According to HSE, Y3SnC (Pm-3m) has an electronic DOS in a window of about ±0.2 eV centered on the Fermi energy of 0.364 states/eV per atom.
According to mBEEF, intermetallic Sr2Zn3Ga4Pb (#115) (+1.6% uniaxial deformation along [110]) has an electronic DOS in a window of about ±0.2 eV centered on the Fermi energy of 0.327 states/eV per atom.
According to BEEF-vdW, niobium aluminum nitride (Nb2AlN) (#194) (+1.2% (10-10) biaxial strain) has an electronic DOS in a window of about ±0.2 eV centered on the Fermi energy of 0.290 states/eV per atom.
According to GGA-PBEsol, magnesium titanium carbide (MgTi2C) (#166) has an electronic DOS in a window of about ±0.2 eV centered on the Fermi energy of 0.553 states/eV per atom and an average Fermi velocity of 2.558 10⁵ m/s.
At the PBEsol+SOC level, LiTmS2 (R-3m) shows an electronic DOS in a window of about ±0.2 eV centered on the Fermi energy of 1.956 states/eV per atom, a highest spin moment of any atom of 1.473 μB and a maximum on-site orbital magnetic moment (absolute value) of 2.539 μB.
At the HSE level, WRe4Al (F-43m) shows an electronic DOS in a window of about ±0.2 eV centered on the Fermi energy of 0.694 states/eV per atom, a second-order elastic constant C11 of 371.0 GPa, a second-order elastic constant C12 of 273.7 GPa and a second-order elastic constant C44 of -133.1 GPa.
According to r²SCAN, calcium nickel germanide (CaNiGe2) (#63) has an electronic DOS in a window of about ±0.2 eV centered on the Fermi energy of 0.419 states/eV per atom, a modulus of rigidity (Hill average) of 42.57 GPa, an E_Hill of 109.5 GPa, a Voigt-Reuss-Hill Poisson ratio ν_VRH of 0.286, a vL (polycrystal) of 5.053 km s⁻¹ and a transverse wave speed cT in a polycrystalline solid of 2.766 km s⁻¹.
At the EV93 level, hafnium indium oxide (Hf3InO) (#63) shows an electronic DOS in a window of about ±0.2 eV centered on the Fermi energy of 0.446 states/eV per atom.
At the optB86b-vdW level, intermetallic Ir3Pt (#139) shows an electronic DOS in a window of about ±0.2 eV centered on the Fermi energy of 1.185 states/eV per atom.
At the GGA-PBEsol level, barium iron lead oxide (Ba2FePbO6) (#123) shows an electronic DOS in a window of about ±0.2 eV centered on the Fermi energy of 0.100 states/eV per atom, a spin polarization around the Fermi energy of -3.72 % and a highest spin moment of any atom of 2.860 μB.
At the r²SCAN level, potassium magnesium cobalt hydride (K2MgCoH6) (#164) (at 5 GPa) shows an electronic DOS in a window of about ±0.2 eV centered on the Fermi energy of 0.289 states/eV per atom.
At the GGA-PBEsol level, cobalt palladium silicide (CoPd5Si3) (#119) shows an electronic DOS in a window of about ±0.2 eV centered on the Fermi energy of 0.349 states/eV per atom, a modulus of rigidity (Hill average) of 60.91 GPa, an E_Hill of 164.8 GPa, a second-order elastic constant C11 of 268.3 GPa, a second-order elastic constant C12 of 158.6 GPa and a second-order elastic constant C13 of 132.3 GPa.
At the WC level, intermetallic YSc2Pd3 (#123) shows an electronic DOS in a window of about ±0.2 eV centered on the Fermi energy of 0.683 states/eV per atom.
At the MS-B86bl level, Ge2SnTe4 (#12) (ε_biax = -2.4% in the (001) plane, all other strains zero) shows an electronic DOS in a window of about ±0.2 eV centered on the Fermi energy of 0.374 states/eV per atom.
At the r²SCAN level, cobalt carbide (Co2C) (#58) (uniaxial ε_[100] = -2.25%, ε⊥ = 0) (remark: doubtful: the average over energy may be far from the value at the Fermi level itself, and can even change the other way) shows an electronic DOS in a window of about ±0.2 eV centered on the Fermi energy of 0.829 states/eV per atom.
According to HISS, intermetallic FeCo3Pt3 (#8) has an electronic DOS in a window of about ±0.2 eV centered on the Fermi energy of 0.265 states/eV per atom, a spin polarization around the Fermi energy of -12.58 % and a highest spin moment of any atom of 3.461 μB.
At the AM05 level, magnesium zirconium ruthenium germanide (Mg2ZrRu4Ge) (#123) shows an electronic DOS in a window of about ±0.2 eV centered on the Fermi energy of 0.975 states/eV per atom.
At the DFT-LDA level, molybdenum iridium oxide (Mo2IrO6) (#164) (at 5 GPa) (remark: not the ground state) shows an electronic DOS in a window of about ±0.2 eV centered on the Fermi energy of 0.448 states/eV per atom, a spin polarization around the Fermi energy of -47.25 % and a highest spin moment of any atom of 1.550 μB.
According to WC, PdRu8 (I4/mmm) has an electronic DOS in a window of about ±0.2 eV centered on the Fermi energy of 1.074 states/eV per atom.
At the HISS level, Ni2AgCu5 (Pmm2) (-3% uniaxial strain along [100], other dimensions held) shows an electronic DOS in a window of about ±0.2 eV centered on the Fermi energy of 0.271 states/eV per atom, an energy relative to the unstrained structure of 8.118 meV atom⁻¹ and a uniaxial stress (tension positive) of -7.119 GPa.
According to GGA-PBEsol, Pd2Ga3 (P63/mmc) has an electronic DOS in a window of about ±0.2 eV centered on the Fermi energy of 0.367 states/eV per atom, a second-order elastic constant C11 of 110.7 GPa, a second-order elastic constant C12 of 118.2 GPa, a second-order elastic constant C13 of 96.39 GPa, a second-order elastic constant C33 of 192.0 GPa and a second-order elastic constant C44 of 71.31 GPa.
According to OFR2, A15 Ti3Ir (#223) (uniaxial ε_[001] = +2%, ε⊥ = 0) has an electronic DOS in a window of about ±0.2 eV centered on the Fermi energy of 1.354 states/eV per atom.
According to r²SCAN, intermetallic PtCu3 (#129) has an electronic DOS in a window of about ±0.2 eV centered on the Fermi energy of 0.466 states/eV per atom.
According to HSE, indium bismuth sulfide (In4BiS3) (#139) (at 1.5 GPa) has an electronic DOS in a window of about ±0.2 eV centered on the Fermi energy of 0.303 states/eV per atom.